Calculated properties

## InAl<sub>4</sub>N<sub>2</sub>P<sub>3</sub> (R3m)
optPBE-vdW results
formation energy per atom: -0.60 eV/atom

## zinc tetracyanoborate (P-3m1)
PET-MAD-S 1.6+D3(BJ) (machine-learned potential) results
formation energy per atom: 0.16 eV/atom